Computed values

formula  space group  method  mean linear thermal expansion at 300 K by r2SCAN with dispersion forces [10⁻⁶/K]  mean linear thermal expansion from 300 to 1000 K by r2SCAN [10⁻⁶/K]  mean Grüneisen parameter at 300 K by r2SCAN  thermal pressure coefficient at 300 K by r2SCAN [MPa/K]
rhombohedral Sb4Te3  No. 166  r2SCAN+rVV10, quasi-harmonic to first order  14.94  14.9  1.09  1.38